Simulation summary

| formula | space group | system | theory | remark | result |
|---|---|---|---|---|---|
| beta-Ga2O3 | - | Al replacing Ga, 4i lattice site, nearest-neighbour shell of 4 O atoms, mean separation 1.85 Å | DD-RSH-CAM | this charge state isn't settled | shortest Al–O separation, defect charge +2 1.69 Å; distance of the Al atom from the lattice site, charge +2 0.42 Å; shortest Al–O separation, defect charge +1 1.73 Å; distance of the Al atom from the lattice site, charge +1 0.23 Å; shortest Al–O separation, defect charge 0 1.76 Å; distance of the Al atom from the lattice site, charge 0 0.01 Å |
| MgO | Fm-3m, cubic | Al at an interstitial site | DD-RSH-CAM | - | shortest Al–O separation, defect charge +3 1.70 Å; shortest Al–O separation, defect charge +2 1.74 Å; shortest Al–O separation, defect charge +1 1.78 Å |